Formula & Space group & Case & Theory & Total magnetic moment per atom [μB per atom] \\
\hline
Co3NiSi2 (cobalt nickel silicide) & Pm & - & r2SCAN & 0.38 \\
FeCu & P4/mmm & (110) surface, 8.7 Å film & LDA (VWN) & 1.36 \\
PdNiAu2 & P4/mmm & (110) surface, 6.2 Å film & PBE & 0.20 \\
PdNi4 intermetallic & R-3m & - & PBEsol & 0.57 \\